Task: estimate the r2SCAN+rVV10 result for PbCdO$_2$ (P4mm).
Answer: mean electron mass 0.35 m_e

Q: What does GFN1-xTB (tight binding) give for ZrSi$_7$C$_8$ (P3m1)?
A: The mean electron mass is 4.38 m_e.

Task: estimate the AM05 result for ordered Ga$_{0.5}$Al$_{0.5}$As (Pmc2$_1$) (remark: doubtful).
Answer: mean electron mass 0.09 m_e

Q: What does GLLB-SC give for cubic perovskite HfSnO$_3$ (at 3 GPa)?
A: The mean electron mass is 0.31 m_e.

Q: What does r²SCAN give for MnKTlF$_4$ (I4mm)?
A: The mean electron mass is 0.67 m_e.

Q: What does GGA-PBE give for HfSrO$_3$ (Imma) (+3% biaxial strain in the (001) plane, other dimensions held)?
A: The mean electron mass is 0.60 m_e.

Task: estimate the DFT-LDA result for Ta$_2$LiRbO$_6$ (Pmm2).
Answer: mean electron mass 0.46 m_e

In experiments on SiO2 (amorphous), the electron mass is 0.5 m_e (film, tunnelling effective mass, thermally grown thin oxide, Fowler-Nordheim tunnelling).
Task: estimate the WC result for SiO2 (P6222) (+2.4% biaxial strain in the (10-10) plane) (remark: doubtful: the result may have an error that comes from the set-up or the analysis).
Answer: mean electron mass 1.25 m_e

Task: estimate the GGA-PBE result for YScSi$_2$O$_7$ (C2) (on the lattice of ScInSi2O7).
Answer: mean electron mass 2.04 m_e

Task: estimate the GGA-PBE result for ZnBe$_3$O$_3$S (Pm).
Answer: mean electron mass 0.43 m_e

Task: estimate the GGA-PBEsol result for AlInO$_3$ (R32) (+1.5% uniaxial strain along [0001]).
Answer: mean electron mass 0.26 m_e

Task: estimate the GGA-PBEsol result for CoRh2O4 (Fd-3m) (remark: doubtful: the gap is so narrow that the bands may be inverted).
Answer: mean electron mass 0.37 m_e